Computed values

Compound; Symmetry; System; Theory; Remark; Result
zinc-blende SiGe; -; Ga_Si–Ga_Si, an ordered alloy, charge -1, spin 1/2, about C2v symmetry, nucleus: Si with 4 Ge at 2.40 Å, 6.05 Å from the atom with the most spin, mean of 2 alike; DD-PBE0 on HSE06 geometries; the cell is far too small for this state; Voronoi spin population of the atom 0.022 electrons
Si(100)-(2×1), with one Cl on each dimer atom; -; "etch step (*Ge)2(*GeCl)SiCl + Cl(g) → (*Ge)(*GeCl)SiCl2 + *Ge• (Cl• breaking the Si-Ge back bond, from the Si side; Ge in place of three of the site's Si neighbours), 1.18 nm² cell"; r2SCAN+rVV10; "this method missed its lab check on barriers; a structure isn't fully relaxed; its electronic state is in doubt; semilocal DFT tends to lower or remove radicals' barriers; the saddle covers only part of the step; the saddle may be that of another motion"; E_a from an intermediate 0.36 eV
CF2 on the (111) surface of platinum; -; -; rev-vdW-DF2; -; "nearest surface Pt distance from adsorbate C 2.04 Å; r(F–C) within the adsorbate 1.35 Å"
B on Ti's site in amorphous Ru50Ti50; -; mean over sites; DFT (r2SCAN); "not checked against measurements; a learned potential made the glass; only 1 site gave a value"; substitution energy relative to bulk B and bulk Ti 1.36 eV
reaction Ru(cod)(CO)3* → Ru(cod)(CO)2* + CO* on Ru(0001) precovered with 7.5 NH per nm²; -; 1.59 nm² cell, cod: 1,5-cyclooctadiene; harmonic transition-state theory on rev-vdW-DF2; "this method missed its lab check on clean surfaces' barriers; it may split as it lands; the layer has a lower arrangement that the search missed; may be too fast, as any rise to the separated fragments isn't counted"; "log10 of the forward rate coefficient in s⁻¹ at 200 °C 11.9; log10 of the forward rate coefficient in s⁻¹ at 300 °C 12.1; log10 of the forward rate coefficient in s⁻¹ at 400 °C 12.2"
bare β-Ga2O3(010); -; "F atom (in F4Mo; bonded to Mo; F-Mo 1.83 Å) of reacted MoF6 (split into F4Mo (on Ga and O) and 2 × F (on Ga)), coverage 0.73 per nm²"; r2SCAN+rVV10; "the surface is metastable, as it has a lower form; other products may be lower"; Δz above the uppermost heavy atom of the adsorbate-free surface 3.2 Å
initially bare diamond(100), with symmetric dimers (2×1), after adsorbing 7.9 HCl per nm²; -; removal of one surface atom as CCl2(g), 1.01 nm² cell; rev-vdW-DF2//r2SCAN+rVV10; "not checked against measurements; an upper bound; r2SCAN+rVV10's magnetism here may be an artefact"; E_rem, lowest value among the sites found, any ligands sourced from the surface 9.51 eV
the aqueous cleavage of the Ge-Ge bond of Ge(GeH3)2(OH)-GeH3 (a cluster model of germanium) by OH⁻ with N(CH3)4⁺; -; 3 further explicit waters, etchant at 1 mol/L, its parts already together, direct path with no adduct; r2SCAN-D4/SMD//B3LYP-D4; "this method missed its lab check; ωB97M-V's barriers for Ge and SiGe are far above those from measured etch rates"; "Gibbs free energy barrier at 25 °C (largest rise from the reactants or any preceding minimum) 77.2 kJ mol⁻¹; log10 of the pseudo-first-order Eyring rate constant per bond in s⁻¹ at 25 °C and 1 mol/L preassociated etchant -0.7"
(101) face of alpha-cristobalite SiO2 carrying 4.9 hydroxyls per square nanometre as single silanols; -; "C atom (bonded to 3 H and C; one of 4 alike) of intact adsorbed Ti(OEt)4, adsorption density 0.61 nm⁻²"; r2SCAN ΔSCF on r2SCAN+rVV10 geometries; not checked against measurements; "core-level C 1s binding-energy shift (relative to C bonded to 3 H and C in gaseous Ti(OEt)4) -0.36 eV; initial-state part of the C 1s shift (relative to C bonded to 3 H and C in gaseous Ti(OEt)4) 0.23 eV"
monoclinic HfO2; -; Pd_Hf, charge +2, spin 1, about C1 symmetry, nucleus: Pd with 6 O at 1.94 to 2.10 Å, part of the defect, 2.0 Å from the atom with the most spin; PBEsol on HSE06 geometries; -; Voronoi spin population of the atom 0.151 electrons
HF-induced splitting of Zr(OH)F2-OZr(OH)3 (ZrO2 model cluster) at its Zr–O bond with H3O⁺ as co-reactant under aqueous conditions; -; explicit solvation by 3 extra waters, 1 molar etchant in preassociated form, bond from metal to entering group formed first; r2SCAN-D4/SMD//B3LYP-D4; "this method missed its lab check; the metal has fewer neighbors than in many solids, so may react far more easily than its film; the metal may hold too few waters; ωB97M-V's barriers on metals are below measured ones; forms with a further bridge, which can be much lower, were left out"; "Gibbs free energy barrier at 25 °C (largest rise from the reactants or any preceding minimum) 52.8 kJ mol⁻¹; log10 of the pseudo-first-order Eyring rate constant per bond in s⁻¹ at 25 °C and 1 mol/L preassociated etchant 3.5"
gaseous Zn(NH2); -; name: amidozinc; G0W0@ωB97X-D3(BJ)//ωB97X-D3(BJ); not checked against measurements; "IE of occupied level 1, numbered from the top with degenerate levels merged 7.9 eV; IE of occupied level 2, numbered from the top with degenerate levels merged 9.2 eV; IE of occupied level 3, numbered from the top with degenerate levels merged 9.7 eV; IE of occupied level 4, numbered from the top with degenerate levels merged 12.2 eV; IE of occupied level 5, numbered from the top with degenerate levels merged 12.8 eV; IE of occupied level 6, numbered from the top with degenerate levels merged 15.3 eV"
reaction Si3H8* → SiH3SiH2SiH2* + H* on Si-terminated PtSi(011) (axes b < a < c) precovered with 4.4 PF3 per nm²; -; surface cell area 1.58 nm²; RPBE//rev-vdW-DF2; "the layer has a lower arrangement that the search missed; the search may have missed a lower arrangement of the layer; the clean surface was searched harder than the layer; the saddle is mainly another motion than the bond's breaking; it binds differently on the clean surface"; coverage-induced shift of the transition-state energy from its clean-surface value, both relative to the gas phase 0.68 eV
WSi2; I4/mmm, #139; Pd_W, chemical potentials bounded by the elemental phases or spontaneous vacancy formation, competing compounds not considered; DFT (r2SCAN); "not checked against measurements; may not be converged with the cell's size"; "defect formation energy of dissolved Pd, W-rich chemical potentials, bulk Pd reference 2.08 eV; defect formation energy of dissolved Pd, Si-rich chemical potentials, bulk Pd reference 1.14 eV"
hydroxylated monoclinic ZrO2(-111) surface (4.5 bridging OH/nm²); -; "I atom (bonded to Si, and to Zr of the surface; accepting 2 H bonds from O) of intact adsorbed SiH2I2, adsorption density 0.75 nm⁻²"; HSE06 ΔSCF on r2SCAN+rVV10 geometries; "its lab check passed, but had no case like this; at best metastable, as a reacted form is lower; a bond of the surface opens"; I 3d5/2 BE (vs. E_vac of the adsorbate-free surface, one-point calibration to experiment) 623.60 eV
wurtzite GaN; P6_3mc, #186; Mn_Ga–Si_Ga, charge 0, spin 5/2, about Cs symmetry, nucleus: Mn with 4 N at 2.07 to 2.13 Å, part of the defect and with the most spin; PBEsol on HSE06 geometries; "transition-metal guests' couplings missed their lab check; the orbital term is left out, and may be large"; "⁵⁵Mn isotropic hyperfine coupling constant -85.1 MHz; ⁵⁵Mn dipolar HFC constant (A∥ − A_iso)/2 -0.84 MHz"
bare Mo(110); -; one impact of a neutral 50 eV Ar atom, incident along the normal, on a line that passes 1.56 Å from Mo at the top and 1.68 Å from Mo at the top, slab at 0 K, at the moment of the greatest force on the projectile; DFT (r2SCAN); "not checked against measurements; one trajectory, not a mean"; potential energy with respect to the substrate at rest and the projectile at infinite separation 29.25 eV
aqueous cleavage of the Si-N bond of the silicon oxynitride cluster model Si(OSiH3)3-NHSiH3 by HF with H3PO4; -; 3 extra explicit H2O, [preassociated etchant] = 1 M, associative mechanism; B3LYP-D4/C-PCM; "this method missed its lab check; ωB97M-V's Si-N barriers are far below those from measured etch rates"; Gibbs free energy increase at 25 °C between the two points that define the ωB97M-V barrier 50.2 kJ mol⁻¹
the aqueous cleavage of the Si-N bond of Si(NHSiH3)(OH)2-NHSiH3 (a cluster model of silicon nitride) by HF with H3O⁺; -; 3 further explicit waters, etchant at 1 mol/L, its parts already together, an alternative to the lowest path found, associative path; r2SCAN-D4/SMD//B3LYP-D4; "this method missed its lab check; rough, as a constrained structure stands in for a saddle; ωB97M-V's Si-N barriers are far below those from measured etch rates"; Gibbs free energy barrier at 25 °C (largest rise from the reactants or any preceding minimum) 31.4 kJ mol⁻¹
interstitial H in amorphous In-Ga-Sn-Zn oxide (In:Ga:Sn:Zn = 2:1:1:2); -; mean over samples; HISS + transition-state theory with r2SCAN prefactors; "a learned potential made the glass; the activation energy is too high, to judge by measurements on In-Ga-Zn oxides"; E_a of defect diffusion in charge state +1, 100–400 °C 1.41 eV
amorphous In-Ga-Zn oxide (In:Ga:Zn = 3:2:1); -; "metal with a share of the trapped electrons at interstitial H (charge -1; with two electrons trapped on metals)"; r2SCAN ΔSCF; "not checked against measurements; a learned potential made the glass; most sites may ionize in a larger cell; some sites include a lasting rearrangement of the glass; most sites are probably less stable than at charge +1"; 1σ width of the In 3d core-level shift (CLS) distribution for the 45 sites where that species is In 0.23 eV
cadmoselite (CdSe); -; K_i; r2SCAN+rVV10 with HSE06 band edges; a lower state may be missing; "max. stable charge state q 1 e; lower limit of the stable charge states 0.00 e"
near-interface oxygen vacancy in a-ZrO2/a-Al2O3; -; site in the amorphous Al2O3 film, 0.1 Å off interface 1, bonds to 2 aluminum and 1 zirconium; TASK; "one site in one model; the same calculation in HSE06 missed its lab check"; "effective Hubbard correlation energy U of the defect at charge 0 1.40 eV; effective Hubbard correlation energy U of the defect at charge -1 0.60 eV"
wurtzite AlN; P6_3mc, #186; Y_Al–Vac_Al, q = -3; DFT (r2SCAN); such values missed their lab check; ΔE_B(N 1s) w.r.t. perfect bulk (initial-state approx., 1 atom, 4.1 Å from defect center) -1.21 eV